{"formula": "fluorinated bixbyite Y2O3(111), with 3.1 bridging F per nm²", "case": "etch step *YF2 + HCl(g) → *YF2-Cl + H (on 1 O) (HCl splitting its H-Cl bond), 1.94 nm² cell", "xc": "HSE06-D3(BJ)//r²SCAN+rVV10", "remark": "not checked against measurements", "E_ads of the reactant (negative if bound) [eV]": -0.46, "product energy relative to the separated reactants [eV]": -1.85}
{"formula": "bare m-HfO2(001) surface", "case": "etch step *HfBr2 + HBr(g) → *HfBr2-Br + H (on 1 O) (HBr splitting its H-Br bond; once the site has reacted with 2 HBr), cell area 1.06 nm²", "xc": "r²SCAN+rVV10", "remark": "not checked against measurements; the surface is metastable, as it has a lower form", "reactant adsorption energy before reaction (negative means binding) [eV]": -0.33}
{"formula": "SrO termination of the clean tetragonal SrTiO3(001) surface", "case": "etch step *Sr + *OH + HCl(g) → *Sr-Cl + H2O(g) (HCl turning OH into H2O, with its Cl going to Sr; once the site has reacted with 1 HCl), cell area 1.21 nm²", "xc": "RPBE//r²SCAN+rVV10", "remark": "not checked against measurements", "reactant adsorption energy before reaction (negative means binding) [eV]": -0.50, "ΔE (separated reactants → separated products) [eV]": -1.11, "energy of reaction from the isolated reactants to the adsorbed products, without desorption [eV]": -1.71, "desorption energy of the gaseous reaction product [eV]": 0.59}
{"formula": "H-covered Si(001)-2×1, strained by +3.0% in its plane", "case": "reaction SiCl2(g) + H* → SiHCl2* (insertion in a surface bond) at a surface Si atom, surface supercell of 2.51 nm²", "xc": "ωB97M-V//r²SCAN+rVV10", "remark": "not checked against measurements", "reactant adsorption energy (negative if bound) [eV]": -0.64, "reaction energy from separated reactants to product [eV]": -1.85}
{"formula": "amorphous SiO2 surface with 1.4 free OH/nm²", "case": "etch step (*O)3Si(OH) + HCl(g) → (*O)3SiCl + H2O(g) (HCl replacing OH), Si site with initial Si-O bond lengths of 1.62, 1.63, 1.65 and 1.66 Å, cleavage of the 1.62 Å bond, 1.45 nm² surface cell", "xc": "r²SCAN+rVV10", "remark": "not checked against measurements; one patch of a glass that a learned potential made; one site of one small amorphous model; the surface is metastable, as it has a lower form", "E_ads of the reactant (negative if bound) [eV]": -0.38, "ΔE_rxn with reactants and products at infinite separation [eV]": 0.15, "ΔE_rxn from isolated reactants to adsorbed products (before desorption) [eV]": -0.08, "energy required to desorb the volatile reaction product [eV]": 0.23}
{"formula": "α-phase Al2O3(0001) surface after hydroxylation, with an areal density of bridging OH of 15.3 nm⁻²", "case": "reaction O-H* + SiMe3(NMe2) → O-SiMe3* + HNMe2 (first ligand exchange), surface supercell of 1.37 nm²", "xc": "r²SCAN+rVV10", "remark": "not checked against measurements", "reactant adsorption energy (negative if bound) [eV]": -0.82, "energy of the separated products relative to the separated reactants [eV]": -0.56}
{"formula": "β-Si3N4(0001) with surface group densities of 6.0 nm⁻² for NH2 and 6.0 nm⁻² for NH", "case": "etch step (*N)2(*NH)SiBr + HF(g) → (*N)2SiBrF···*NH2 (HF adding across the Si-N back bond (to *NH)), in-plane cell area of 1.50 nm²", "xc": "HSE06-D3(BJ)//r²SCAN+rVV10 with a CCSD(T) cluster correction", "remark": "not checked against measurements", "E_ads of the reactant (negative if bound) [eV]": -0.60}
{"formula": "clean 2×1-reconstructed Si(001) surface with one Sb atom at the nearest like surface site to which the reaction site is not bonded", "case": "reaction SiH4(g) → SiH3* + H* (dissociative adsorption) at the two atoms of one dimer (bare Si and bare Si), surface supercell of 2.36 nm²", "xc": "rev-vdW-DF2//r²SCAN+rVV10", "remark": "not checked against measurements", "reactant adsorption energy (negative if bound) [eV]": -0.32, "reaction energy from separated reactants to product [eV]": -2.09}
{"formula": "4H-SiC(0001) covered with H", "case": "reaction CH4(g) + H* → CH3* + H2(g) (exchange with a surface group; the two bonds swap partners) at a surface Si atom, surface supercell of 0.98 nm²", "xc": "RPBE//r²SCAN+rVV10", "remark": "not checked against measurements", "reactant adsorption energy (negative if bound) [eV]": 0.03, "energy of the separated products relative to the separated reactants [eV]": 0.52, "energy of reaction from isolated reactants to adsorbed products, before any product desorbs [eV]": 0.52, "energy cost of desorbing the gaseous product from the surface [eV]": 0.00}
{"formula": "chlorine-passivated silicon (001) surface with 2×1 periodicity", "case": "reaction SiH2(g) + Cl* → SiH2Cl* (insertion in a surface bond) at a surface Ge atom next to Ge, surface supercell of 2.36 nm²", "xc": "ωB97M-V//r²SCAN+rVV10 with a CCSD(T) cluster correction", "remark": "not checked against measurements; a structure isn't fully relaxed", "reactant adsorption energy (negative if bound) [eV]": -1.59, "reaction energy from separated reactants to product [eV]": -3.15}
{"formula": "InP(110) clean surface", "case": "reaction MoO2Cl2 → MoO2Cl* + Cl* (dissociative adsorption), surface supercell of 1.47 nm²", "xc": "RPBE//r²SCAN+rVV10", "remark": "not checked against measurements", "reactant adsorption energy (negative if bound) [eV]": -0.23, "reaction energy from separated reactants to product [eV]": -0.68}
{"formula": "otherwise bare AlN(0001) with a 2x2 array of Al adatoms", "case": "reaction H2(g) → H* + H* (dissociative adsorption; H goes to the Al rest atom and H to the Al adatom) at an adatom and the nearest rest atom (bare Al and bare Al), simulation cell of area 1.00 nm²", "xc": "HSE06-D3(BJ)//r²SCAN+rVV10", "remark": "not checked against measurements", "E_ads before reaction (negative = bound) [eV]": -0.38, "reaction energy ΔE (separated reactants → product) [eV]": -1.56}
{"formula": "H-terminated Ge(110)", "case": "reaction SiCl4(g) + H* → SiCl3* + HCl(g) (exchange with a surface group; the two bonds swap partners) at a surface Ge atom, surface supercell of 1.36 nm²", "xc": "ωB97M-V//r²SCAN+rVV10", "remark": "not checked against measurements", "reactant adsorption energy (negative if bound) [eV]": -0.35, "energy of the separated products relative to the separated reactants [eV]": 0.52}
{"formula": "amorphous InGaZnO4 with 6.9 OH groups per square nanometer", "case": "reaction O-SnBr3* + H2O → O-SnBr2(OH)* + HBr (co-reactant's ligand exchange; following O-H* + SnBr4 → O-SnBr3* + HBr; the grafted Sn is bonded to two O of the surface), surface supercell of 1.16 nm²", "xc": "RPBE//r²SCAN+rVV10", "remark": "not checked against measurements; one patch of a glass that a learned potential made", "reactant adsorption energy (negative if bound) [eV]": -0.25, "energy of the separated products relative to the separated reactants [eV]": 1.32, "reaction energy ΔE, separated reactants → separated products, at the most favorable site found [eV]": 0.57, "energy of reaction from isolated reactants to adsorbed products, before any product desorbs [eV]": 1.33, "energy cost of desorbing the gaseous product from the surface [eV]": -0.01}
{"formula": "5-coordinated surface site of ScF3 (100)", "case": "ligand transfer F* + Hacac → acac* + HF, which hands acac to a top Sc atom (originally bonded to 5 F), cell area 1.62 nm²", "xc": "ωB97M-V//r²SCAN+rVV10", "remark": "not checked against measurements", "reactant adsorption energy before reaction (negative means binding) [eV]": -1.94, "ΔE (separated reactants → separated products) [eV]": -0.97, "energy of reaction from the isolated reactants to the adsorbed products, without desorption [eV]": -1.88, "desorption energy of the gaseous reaction product [eV]": 0.91}
{"formula": "Ir(111), with a quarter layer of O in fcc hollows (2×2)", "case": "etch step HCl(g) → Cl (on 1 Ir) + H (on 1 O) (HCl splitting its H-Cl bond, starting over Ir and O), cell area 1.02 nm²", "xc": "rev-vdW-DF2//r²SCAN+rVV10", "remark": "not checked against measurements", "reactant adsorption energy before reaction (negative means binding) [eV]": -0.50, "reaction energy relative to the separated reactants [eV]": -1.04}
{"formula": "GaN(0001), with OH on three in four of the top Ga atoms and H2O on the rest", "case": "reaction O-H* + Hf(NMe2)4 → O-Hf(NMe2)3* + HNMe2 (first ligand exchange), 1.05 nm² cell", "xc": "r²SCAN+rVV10", "remark": "not checked against measurements; the polar slab has an unscreened field", "reactant adsorption energy (negative if bound) [eV]": -1.17}
{"formula": "bare Al(111) surface", "case": "reaction Hf(NMe2)4 → Hf(NMe2)3* + NMe2* (dissociative adsorption), surface supercell of 1.10 nm²", "xc": "RPBE//r²SCAN+rVV10", "remark": "not checked against measurements", "reactant adsorption energy (negative if bound) [eV]": 0.57, "reaction energy from separated reactants to product [eV]": 1.10, "E(product, best site found) − E(separated reactants) [eV]": 0.76}
{"formula": "bare Cu(111) surface", "case": "etch step CF4(g) → CF3 (on 1 Cu) + F (on 3 Cu) (CF4 breaking its C-F bond), cell area 0.88 nm²", "xc": "rev-vdW-DF2//r²SCAN+rVV10", "remark": "not checked against measurements", "reactant adsorption energy before reaction (negative means binding) [eV]": -0.12, "reaction energy relative to the separated reactants [eV]": 0.21}
{"formula": "bare (110) surface of rutile TiO2", "case": "ligand transfer O* + SO2Cl2 → O-SO2Cl* + Cl*, which hands Cl to a top Ti atom (originally bonded to 5 O), cell area 1.15 nm²", "xc": "RPBE//r²SCAN+rVV10", "remark": "not checked against measurements; sensitive to the slab's thickness", "reactant adsorption energy before reaction (negative means binding) [eV]": 0.26, "reaction energy relative to the separated reactants [eV]": -0.76}
{"formula": "bare Au(111) surface", "case": "etch step CHF3(g) → CHF2 (on 1 Au) + F (on 2 Au) (CHF3 breaking its C-F bond), cell area 1.16 nm²", "xc": "RPBE//r²SCAN+rVV10", "remark": "not checked against measurements", "reactant adsorption energy before reaction (negative means binding) [eV]": 0.13, "reaction energy relative to the separated reactants [eV]": 2.19}